osbornite (TiN), (110) surface plane, 4.5 Å thick layer by DFT-PBEsol -> work function 3.3 eV; vs expt.: TiN (Fm-3m): work function 4.5 eV
α-NiS (P6_3/mmc), (10-10) surface plane, 11.8 Å thick layer by DFT-PBEsol -> mean distance to the nearest neighbour 2.303 Å, distance between the film's outermost nuclei 10.66 Å, shortest distance between two atoms 2.286 Å
HfTi (C2), (100) surface plane, 14.4 Å thick layer by DFT (LDA) -> work function 3.3 eV
Ti2GeSi3 (C2), (100) surface plane, 4.2 Å thick layer by DFT-PBEsol -> mean distance to the nearest neighbour 2.468 Å, distance between the film's outermost nuclei 2.459 Å, shortest distance between two atoms 2.411 Å